DFT results

[RPBE] Mo substituting for Ni at the (011) twin boundary in MnP-type NiSi, one solute atom per 0.66 nm² (remark: not checked against measurements): energy change on moving the solute from a substitutional site in bulk NiSi to the most stable segregation site = -0.16 eV
[RPBE+D4] Al substituted for Si at the coincidence interface of bilayer graphene on Pnma NiSi(010), one solute in every 1.13 nm², 4:21 surface cells coincident, 12.6° twist, graphene lattice strained by 2.4% and 1% (remark: not checked against measurements; an idealized interface, with no sites tried inside the graphene): energy change on moving the solute from a substitutional site in bulk NiSi to the most stable segregation site = -0.46 eV